Computed values

compound  symmetry  case  theory  remark  result
TiBiAl2O6  R3, #146  Zr on the Ti site, 1 in 4  DFT (PBEsol)  -  mean density of states in a window of roughly ±0.4 eV centred on E_F 0.311 states/eV per atom; spin polarisation in the vicinity of the Fermi level 85.63 %; net spin magnetic moment per cell 3.97 μB; largest local magnetic moment (spin contribution) 0.873 μB
ordered Sn0.125Si0.875C  Fmm2, #42  P on the C site (site 2 of 4), 6.25% P  DFT (PBEsol)  -  calculated max. energy gap near E_F 0.842 eV; calculated occupied-unoccupied gap 0.000 eV
LaZr2Ir2  I4/mmm  (100) surface, 9.0 Å film  r2SCAN+SOC  doubtful: it includes the strain energy of another functional's geometry  surface energy per unit area 1.66 J/m^2
Nb2W3Si3C8  P3m1, #156  Ga on the Si site (site 1 of 3), 16.7% Ga  DFT (PBEsol)  -  mean density of states in a window of roughly ±0.4 eV centred on E_F 0.450 states/eV per atom
V2GaC  P6_3/mmc, #194  As on the Ga site, 1 in 8  r2SCAN meta-GGA  -  substitution energy E_sub 0.17 eV
TlPS3  Immm, #71  (110) face, 20.5 Å film  PET-OMAD-S (machine-learned potential)  -  surface energy per unit area 0.06 J/m^2
MgCuP  P6_3mc, #186  (11-20) face, 7.9 Å film  HSE06 hybrid DFT  -  electron affinity (EA) 2.86 eV
KSnH  P2_1/m, #11  (010) face, 6.9 Å film  DFT (PBEsol)  -  calculated lowest direct band-gap energy E_dir 1.700 eV
A15 V3Au  -  Na on the Au site, 1 in 8  M11-L  -  mean density of states in a window of roughly ±0.4 eV centred on E_F 1.353 states/eV per atom
InGaAl4As6  Pm  B substituting for Al (site 2 of 4), 1 in 16  DD-RSH-CAM  -  calculated max. energy gap near E_F 1.898 eV; calculated occupied-unoccupied gap 1.898 eV
ordered Cd0.5Hg0.5Se0.25Te0.75  Pm, #6  -  PET-OMat-S (machine-learned potential)  -  E_form -0.32 eV/atom
Cu11Al  P-62m  -  r2SCAN+D3(BJ)  -  mean density of states in a window of roughly ±0.4 eV centred on E_F 0.294 states/eV per atom
SiO2  C2/c, #15  vanadium on the Si site (site 1 of 2), 8.33% V  HSE06 hybrid DFT  -  lattice constant a 14.12 Å; b 5.007 Å; length of lattice vector c 9.000 Å; ⟨d⟩ from the doped site to its 4 NNs 1.761 Å; relative change in mean atomic volume 1.656 %
Co4GaSe8  F-43m, #216  -  HSEsol  -  calculated band gap 0.00 eV
Al2AsBi  I-42d, #122  (110) face, 10.6 Å film  DFT-LDA  -  electron affinity (EA) 4.46 eV
BaCoNiP2  I-4m2, #119  -  MACE-MPA-0 (machine-learned potential)  -  bulk modulus 85 GPa